Computed values

We ran r2SCAN+rVV10 on the (10-1) surface of BaSe2 (C2/c) (ending in Se over Ba, from the bulk band edges) and found that its conduction band minimum below the vacuum level is 4.0 eV.

We ran HSE on the (2-10) surface of ZnIn3AsTe4 (P1) (ending in ZnIn3AsTe3 over Te, from the bulk band edges) and found that its conduction band minimum below the vacuum level is 4.1 eV.

We ran HSE on the 3R-AgGaO2(01-12) surface (top layer O, then AgGa, from the bulk band edges) and found that its conduction band minimum below the vacuum level is 4.3 eV.

When the Ba3Ir(CN)3(11-20) surface (P63/m, hexagonal) (top layer N (out of BaN), then Ba, N, C, Ba (out of BaN) and BaCN, from the bulk band edges) is calculated with HSE, the conduction band minimum below the vacuum level is 1.1 eV.

When the In3AlAs4(110) surface (P-43m, cubic) (top layer InAlAs2, then As, from the bulk band edges) is calculated with r2SCAN+rVV10, the conduction band minimum below the vacuum level is 4.6 eV.

When the (001) surface of Ba2P6O17 (P21) (ending in half a plane of O over O, half a plane of P, O, O, half a plane of O and O, from the bulk band edges) is calculated with r²SCAN, the conduction band minimum below the vacuum level is 2.4 eV.

When the Sr6ZrO8(210) surface (Fm-3m, cubic) (top layer O, then Sr4O2, from the bulk band edges) is calculated with HSE, the conduction band minimum below the vacuum level is -0.5 eV.

We ran HSE on the (001) surface of InGa7N8 (Cm) (ending in Ga2N over N, from the bulk band edges) and found that its conduction band minimum below the vacuum level is 3.8 eV.